Crystal; Symmetry; System; Method; Remark; Result
reaction Mo((CH3)3CN)2Cl2* → Mo(CH3C(CH2)(CH3)N)((CH3)3CN)Cl2* + H* on Mo(110) precovered with 9.1 NH per nm²; -; 1.75 nm² cell; r²SCAN+rVV10//rev-vdW-DF2; "the same calculation in rev-vdW-DF2 missed its lab check on clean surfaces' barriers; the layer rearranges into a higher form than its reference, and a lower one may exist; the layer has a lower arrangement that the search missed"; activation energy from the adsorbed reactant 0.99 eV
Wulff-shaped particle of rock salt (Fm-3m) GaN; -; with water at a chemical potential of -1.5 eV from a free molecule's energy at 0 K, from bulk and surface energies alone; r²SCAN+rVV10; "this method missed its lab check; rough under about 2 nm"; equivalent sphere diameter below which it is more stable than the wurtzite (P63mc) phase (at that phase's density) 1.3 nm
atomic F on the Si-terminated C49-TiSi2(021) surface; -; axes a < c < b, 1.2 F atoms/nm², most stable site; rev-vdW-DF2; the real surface would probably be partly covered by its own adatoms; "F height above the topmost atoms of the clean surface 0.72 Å; d_min(F–Si) 1.73 Å; Bader effective charge of F -0.86 e"
amorphous InZnO_x (In/Zn = 1/2); -; "O atom (bonded to 1 In and 3 Zn; 3.19 Å from the defect) at an O vacancy holding one H (charge +1; as H on metal; the missing O was bonded to 5 Zn; nearest metals Zn at 1.9 Å, Zn at 2.0 Å, Zn at 2.1 Å, Zn at 2.4 Å and Zn at 2.5 Å)"; HSE06 on r²SCAN geometries; "such values missed their lab check; a learned potential made the glass"; ¹⁷O C_Q 1.62 MHz
InGaZnO4; P2/m; tungsten–fluorine complex (W_In–F_O), with its cations ordered, on the In site with 6 O neighbours at a mean 2.19 Å and the O site with 1 Ga + 3 In neighbours at a mean 2.15 Å, net spin 1 μB at charge +3 and 2 μB at charge +2; r²SCAN; "the pair isn't bound at some charges; this method missed its lab check"; "ε(+3/+2) − E_v 1.56 eV; E_c − ε(+3/+2) 0.23 eV"
interstitial H near the interface of SiO2 on Si(001) (model 2); -; 1.4 Å into the Si from interface 1, bonded to 2 Si at charge +1, bonded to 1 Si at charge -1; HSE; "one site in one model; shallow levels aren't counted; includes a wider rearrangement of the stack"; "charge state of lowest formation energy with E_F at the silicon valence band edge 1 e; defect charge state with the Fermi level at the Si conduction band edge -1 e"
β-Ga2O3; C2/m; vanadium substituting for gallium, octahedral Ga site, charge +2, no free-carrier scattering, 1e20 defects/cm³, averaged over directions; HSE06 (partly with r²SCAN force constants) + T-matrix and Boltzmann transport; "the same calculation in r2SCAN missed its lab check on dopants that give free carriers; the change in the bonds probably reaches beyond the atoms calculated"; lattice thermal conductivity κ_L at 300 K in the mass-only approximation for defect scattering 16.1 W m⁻¹ K⁻¹
PtAl2; Fm-3m; Cd migration by the vacancy mechanism, on Al's site, paired with a vacancy of Al; RPBE on r²SCAN geometries; "not checked against measurements; activation energies built on it missed their lab check"; "activation energy for migration in three dimensions 0.87 eV; maximum saddle-point energy of the dopant-moving jumps, with the lowest dopant–vacancy pair as zero 0.45 eV"
amorphous InZnO_x (In/Zn = 2/1); -; "O atom (neighbours Zn at 1.95 Å (which has 4 O), Zn at 1.99 Å (4 O), In at 2.14 Å (5 O), In at 2.52 Å (6 O); 3.9 Å from the defect) at an O vacancy (charge +2; the missing O was bonded to 4 In; nearest metals In at 2.3 Å, In at 2.4 Å, In at 2.5 Å, In at 2.8 Å and Zn at 3.4 Å)"; LAK with a full core hole on r²SCAN geometries; "such values missed their lab check; a learned potential made the glass"; "change in oxygen K-edge X-ray absorption onset energy from that of the same atom without the defect 0.09 eV; O K-edge XAS spectral centroid relative to that of the same atom in the absence of the defect -0.02 eV"
TiN(100) in which 8.4 N per nm² have been replaced by O, from an initially bare slab; -; recoil ejection of TiO from the surface, kick along the outward normal to the group TiO as a whole with ligands that it shared with its neighbours, which has 2 Ti-N, 2 Ti-O and 4 O-Ti bonds to the surface and whose Ti lies 0.36 Å below the highest atom, 0.71 nm² cell at 0 K; r²SCAN+rVV10 on r²SCAN geometries; not checked against measurements; frozen-fragment dissociation energy for loss of neutral TiO 11.17 eV
SiGe (F-43m) with V on 6.25% of the Si sites (1.5×10²¹ cm⁻³); -; ordered alloy, periodic array of neutral dopants, at the undoped r2SCAN lattice, no spin-orbit coupling; TASK on r²SCAN geometries; not checked against measurements; "VBM shift upon doping, with host-core alignment -0.132 eV; unfolded weight at the valence band edge E_v 75 %; V character at the top of the valence band 17 %; energy of the minority-spin valence band edge relative to the majority-spin edge 0.433 eV"
zincblende GaAs; -; hydrogen–oxygen complex (H_i–O_As), charge +1, spin 1/2, about Cs symmetry, nucleus: As with 4 Ga at 2.45 to 2.46 Å, 2.45 Å from the atom with the most spin; DD-PBE0 on HSE06 geometries; "this charge is never the stable one; the isotropic part lacks core polarization"; "A_iso(⁷⁵As) 39.6 MHz; ⁷⁵As anisotropic hyperfine constant b (A∥ = a + 2b) 13.8 MHz"
amorphous In-Ga-Zn oxide (In:Ga:Zn = 3:1:1); -; "In atom (bonded to 6 O; 3.76 Å from the defect) (the lower in coupling of 2 such) at an O vacancy holding two H (charge 0; as two H on metals; the missing O was bonded to 4 In; nearest metals In at 2.1 Å, In at 2.2 Å, In at 2.4 Å, In at 2.6 Å and In at 3.8 Å)"; LAK on r²SCAN geometries; "such values missed their lab check, which had only other elements; a learned potential made the glass; the structure isn't a minimum in HSE06"; ¹¹⁵In NMR quadrupolar coupling parameter C_Q -248 MHz
amorphous InZnO_x (In/Zn = 1/3); -; "Zn atom (bonded to 5 O; 3.69 Å from the defect) at an O vacancy (charge 0; the missing O was bonded to 1 In and 3 Zn; nearest metals In at 1.7 Å, Zn at 1.8 Å, Zn at 2.1 Å, Zn at 2.5 Å and In at 3.3 Å)"; r²SCAN; "not checked against measurements; a learned potential made the glass; it may ionize in a larger cell; with the core hole its sign may differ"; "initial-state zinc 1s core-electron binding energy minus its mean value in the film without defects -0.23 eV; initial-state Zn 1s core-level binding energy shift relative to the same atom in the defect-free structure -0.08 eV"
rhombohedral LaAlO3; R-3c; hydrogen–silicon complex (H_i–Si_Al), in its lowest form at each charge; DD-r²SCAN; "rough, as the host's stress is far from linear; not checked against measurements"; "relaxation volume of the defect with charge 0 3.4 Å^3; formation energy sensitivity to equibiaxial tensile strain in the (001) plane for the defect with charge 0, ∂E_form/∂ε -114 meV/%; rate of change of the formation energy with uniaxial-stress tensile strain along [100], q = 0, lowest value over orientations -216 meV/%; dE_f/dε for uniaxial stress ∥ [100] (ε > 0 in tension, q = 0, max. over orientations) 93 meV/%"
reactant complex of the gas-phase reaction MoO2(acac)2 + C6H5OH → MoO2(OC6H5)(acac) + Hacac; -; "singlet; second reactant: a molecular model of a phenolic hydroxyl; surface modeled: an oxidised carbon mask, or a resist; Hacac: acetylacetone (enol), acac: acetylacetonate"; ωB97M-V//ωB97X-D3(BJ); not checked against measurements; enthalpy relative to the separated reactants at 298 K -52.6 kJ mol⁻¹